First-principles data

We ran HSE06 hybrid DFT on the S$_\text{N}$ defect in hexagonal gallium(III) nitride (charge state +1) and found that its d(S–Ga) for the 3 closest Ga atoms is 2.23 Å, its spring constant along the S–Ga axis for each of the 3 nearest Ga atoms is 8.5 eV/Å², its d(S–Ga) for the 4th nearest Ga atom is 2.27 Å and its S–Ga stretching force constant for the 4th nearest Ga atom is 7.1 eV/Å².